* monoclinic H4MgCdO4 in C2/m, No. 12: r²SCAN+D3(BJ) mean electron mass 0.38 electron masses
* trigonal In2AlGaTe4 in P3m1, No. 156: r²SCAN+D3(BJ) mean electron mass 0.30 electron masses
* monoclinic W2SSe2Te in Cm, No. 8, free-standing 2D crystal, 1 layer thick: LDA mean electron mass 0.45 electron masses
* tetragonal K2AlInTe4 in I-42m, No. 121: LDA mean electron mass 0.28 electron masses
* rhombohedral GeSb2Se4 in R3m, No. 160: LDA (remark: doubtful: the gap is so narrow that the bands may be inverted) mean electron mass 0.17 electron masses
* Janus SnSSe in P3m1, No. 156: PBE+D3(BJ) mean electron mass 0.32 electron masses
* monoclinic BiSb3S3Te3 in Cm, No. 8, free-standing 2D crystal, 1 layer thick: PBE+D3(BJ) mean electron mass 0.13 electron masses
* orthorhombic ordered W0.5Mo0.5Se2 in Pmmn, No. 59, free-standing 2D crystal, 1 layer thick: LDA mean electron mass 0.56 electron masses